We ran r²SCAN with HSE06 band edges on N on O's site in SrY2O4 (space group Cmcm) (site 4a at 0 0 0) and found that its unpaired electrons (charge +1) is 2, its unpaired electrons (charge 0) is 1 and its unpaired electrons (charge -1) is 0.00.
When a Cl_{Se} center in orthorhombic GeAsSe (space group Pnna) is calculated with r²SCAN+rVV10 with HSE06 band edges, the unpaired electrons (charge +1) is 0.00, the unpaired electrons (charge 0) is 1 and the unpaired electrons (charge -1) is 0.00.
We ran r²SCAN with HSE06 band edges on a F_{O} center in monoclinic In₂Si₂O₇ (space group C2/m) (crystallographic site 4i, (x, y, z) = (0.39, 0, 0.72)) (remark: further charges may be stable) and found that its unpaired electrons (charge +1) is 0.00 and its unpaired electrons (charge 0) is 1.
When interstitial Ba in BaGa2Se4 (space group Cccm) is calculated with r²SCAN+rVV10 with HSE06 band edges (remark: further charges may be stable), the unpaired electrons (charge +2) is 0.00 and the unpaired electrons (charge +1) is 1.
When interstitial N in Ba2VN3 (space group Cmce) is calculated with r²SCAN with HSE06 band edges (remark: further charges may be stable), the unpaired electrons (charge +3) is 0.00, the unpaired electrons (charge +2) is 1, the unpaired electrons (charge +1) is 2, the unpaired electrons (charge 0) is 1 and the unpaired electrons (charge -1) is 0.00.
When an Al_{Hf} center in rhombohedral HfS₂ (space group R3̄m) is calculated with r²SCAN+rVV10 with HSE06 band edges, the unpaired electrons (charge +1) is 0.00, the unpaired electrons (charge 0) is 1 and the unpaired electrons (charge -1) is 0.00.
We ran r²SCAN with HSE06 band edges on a Lu_{Ca} center in orthorhombic CaLu₂O₄ (space group Pnma) and found that its unpaired electrons (charge +1) is 0.00, its unpaired electrons (charge 0) is 1 and its unpaired electrons (charge -1) is 0.00.
We ran r²SCAN+rVV10 with HSE06 band edges on C on As's site in SrAs (space group P-62m) (site 2e at 0 0 0.3) and found that its unpaired electrons (charge +1) is 2 and its unpaired electrons (charge 0) is 1.
When a Li_{Zn} center in orthorhombic Zn₃BeO₄ (space group Pmn2₁) (site at 0 0.15 0, multiplicity 2, Wyckoff letter a) is calculated with r²SCAN with HSE06 band edges (remark: further charges may be stable), the unpaired electrons (charge 0) is 1 and the unpaired electrons (charge -1) is 0.00.
We ran r²SCAN with HSE06 band edges on Te vacancy in Ag2TeO3 (space group P21/c) (remark: further charges may be stable) and found that its unpaired electrons (charge +1) is 1, its unpaired electrons (charge 0) is 2, its unpaired electrons (charge -1) is 1, its unpaired electrons (charge -3) is 1 and its unpaired electrons (charge -4) is 0.00.
When an Al_{Zn} center in ilmenite-type ZnTiO₃ is calculated with r²SCAN with HSE06 band edges (remark: further charges may be stable), the unpaired electrons (charge +1) is 0.00 and the unpaired electrons (charge 0) is 1.
When a V_{O} center in orthorhombic Th₂O(PO₄)₂ (space group Cmce) (site at 0 0 0, multiplicity 4, Wyckoff letter a) is calculated with r²SCAN with HSE06 band edges, the unpaired electrons (charge +2) is 0.00, the unpaired electrons (charge +1) is 1, the unpaired electrons (charge 0) is 0.00 and the unpaired electrons (charge -1) is 1.
When a C_{As} center in orthorhombic Ba₂SrAs₄ (space group Fdd2) (crystallographic site 16b, atomic coordinates (0.08, 0, 0.01)) is calculated with r²SCAN+rVV10 with HSE06 band edges, the unpaired electrons (charge +1) is 0.00, the unpaired electrons (charge 0) is 1 and the unpaired electrons (charge -1) is 0.00.
We ran r²SCAN with HSE06 band edges on a V_{Al} center in monoclinic Ga₃AlN₄ (space group Pm) and found that its unpaired electrons (charge -2) is 1 and its unpaired electrons (charge -3) is 0.00.
When a V_{Ga} center in beta-GaAlO₃ is calculated with r²SCAN with HSE06 band edges, the unpaired electrons (charge +2) is 1, the unpaired electrons (charge +1) is 2, the unpaired electrons (charge 0) is 3, the unpaired electrons (charge -2) is 1 and the unpaired electrons (charge -3) is 0.00.
We ran r²SCAN with HSE06 band edges on a V_{Si} center in tetragonal BeCdSi₂P₄ (space group I4̄) (crystallographic site 2b, atomic coordinates (0, 0, 0.5)) and found that its unpaired electrons (charge +2) is 0.00, its unpaired electrons (charge 0) is 0.00, its unpaired electrons (charge -2) is 0.00 and its unpaired electrons (charge -3) is 1.